Simulation summary

Crystal; Space group; Case; Method; Remark; Result
NbO₂; C2/m, monoclinic; (001) in-plane biaxial strain of +2.25%; PET-OMAD-S (machine-learned potential); -; "strain energy Es 23.52 meV/atom; half-trace of the in-plane stress tensor (compression negative) 8.728 GPa"
PbSnO₂; -; two-dimensional structure, +2% in-plane uniaxial strain perpendicular to the shortest lattice vector, other dimensions fixed; GGA-PBE; -; "strain energy Es 1.344 meV/atom; uniaxial stress as force per unit width (positive for tension) 0.622 N/m"
gamma-LiAlO₂; -; +1% equibiaxial strain in (001), other strain components zero; PET-OMAD-S (machine-learned potential); -; "strain energy Es 1.311 meV/atom; half-trace of the in-plane stress tensor (compression negative) 1.962 GPa"
GeSi2O6; C222; +1% uniaxial strain along [100]; GGA-PBE; -; "strain energy Es 0.509 meV/atom; applied uniaxial stress (σ > 0 for tension) 1.163 GPa"
Ga₂AlPAs₂; I4̄m2, tetragonal; (100) in-plane biaxial strain of -2.4%; GFN1-xTB (tight binding); -; "strain energy Es 10.32 meV/atom; half-trace of the in-plane stress tensor (compression negative) -3.092 GPa"
Al₃As₂Sb; P3m1, trigonal; (0001) in-plane biaxial strain of -0.5%; SevenNet-0+D3(BJ) (machine-learned potential); -; "strain energy Es 0.440 meV/atom; half-trace of the in-plane stress tensor (compression negative) -0.579 GPa"
Ba₃HfTi₂O₉; P4mm, tetragonal; -3.6% equibiaxial strain in (001), other strain components zero; SevenNet-l3i5+D3(BJ) (machine-learned potential); doubtful; "strain energy Es 48.86 meV/atom; half-trace of the in-plane stress tensor (compression negative) -17.57 GPa"
Zr2Ti2NbN5; C2/m; -1% biaxial strain in the (001) plane; PET-MAD-S 1.6 (machine-learned potential); -; "strain energy Es 2.914 meV/atom; half-trace of the in-plane stress tensor (compression negative) -4.390 GPa"
GaVC2; P3m1; +1.2% biaxial strain in the (0001) plane; PET-MAD-S 1.6 (machine-learned potential); -; "strain energy Es 4.050 meV/atom; half-trace of the in-plane stress tensor (compression negative) 4.427 GPa"
Al4MgZnO8; F-43m; -1% biaxial strain in the (111) plane; rigid-ion Morse (force field); -; "strain energy Es 2.533 meV/atom; half-trace of the in-plane stress tensor (compression negative) -4.382 GPa"
Sr₂PdO₃; Immm, orthorhombic; (100) in-plane biaxial strain of -1.5%; MACE-MPA-0 (machine-learned potential); -; "strain energy Es 5.631 meV/atom; half-trace of the in-plane stress tensor (compression negative) -3.924 GPa"
ZrPCl; P3m1; +1.6% biaxial strain in the (0001) plane, other dimensions held; PET-OMat-S+D3(BJ) (machine-learned potential); -; "strain energy Es 4.937 meV/atom; half-trace of the in-plane stress tensor (compression negative) 1.977 GPa"
Sc₃Ga₂N₅; C2/m, monoclinic; -2.25% equibiaxial strain in (100), other strain components zero; PET-OMAD-S+D3(BJ) (machine-learned potential); -; "strain energy Es 17.76 meV/atom; half-trace of the in-plane stress tensor (compression negative) -12.86 GPa"
AgInAsCl; I2₁2₁2₁, orthorhombic; (001) in-plane biaxial strain of +1%; optB88-vdW; -; "strain energy Es 0.599 meV/atom; half-trace of the in-plane stress tensor (compression negative) 0.333 GPa"
ZnSnAsSb; R3m, rhombohedral; uniaxial [11̄00] strain of +1%; GGA-PBEsol; -; "strain energy Es 0.620 meV/atom; applied uniaxial stress (σ > 0 for tension) 0.725 GPa"
In2AuGaP4; Pmm2; -1.2% biaxial strain in the (100) plane; PET-MAD-S 1.6 (machine-learned potential); -; "strain energy Es 2.463 meV/atom; half-trace of the in-plane stress tensor (compression negative) -1.411 GPa"
HfZrO₄; I4₁/a, tetragonal; (001) in-plane biaxial strain of +3%; GGA-PBE; -; "strain energy Es 31.91 meV/atom; half-trace of the in-plane stress tensor (compression negative) 14.33 GPa"
TaNbS2Se2; -; sheet, +1.6% biaxial strain in its plane; PET-MAD-S 1.6 (machine-learned potential); -; "strain energy Es 4.129 meV/atom; mean in-plane stress (σxx + σyy)/2 (negative in compression) 1.223 N/m"
Ag₂NiSn; F4̄3m, cubic; uniaxial [001] strain of -0.5%; PET-MAD-S 1.6 (machine-learned potential); -; "strain energy Es 0.004 meV/atom; applied uniaxial stress (σ > 0 for tension) -0.010 GPa"
Cr₃FeO₆; R3, rhombohedral; (0001) in-plane biaxial strain of -3%; GGA-PBE; doubtful; strain energy Es 15.79 meV/atom
Sn₂GeSe₃; P3̄m1, trigonal; (101̄0) in-plane biaxial strain of +1.5%; GGA-PBE; -; "strain energy Es 3.445 meV/atom; half-trace of the in-plane stress tensor (compression negative) 1.370 GPa"
K₂TaNbO₆; P4/mmm, tetragonal; uniaxial [001] strain of +1.2%; PET-OMat-S (machine-learned potential); -; "strain energy Es 2.036 meV/atom; applied uniaxial stress (σ > 0 for tension) 4.076 GPa"
Hf2ZrSe6; P-3m1; -0.8% biaxial strain in the (0001) plane; SevenNet-0+D3(BJ) (machine-learned potential); -; "strain energy Es 1.171 meV/atom; half-trace of the in-plane stress tensor (compression negative) -0.975 GPa"
Zn₃Ga₂O₆; R3m, rhombohedral; (0001) in-plane biaxial strain of +2%; GGA-PBE; -; "strain energy Es 7.405 meV/atom; half-trace of the in-plane stress tensor (compression negative) 5.124 GPa"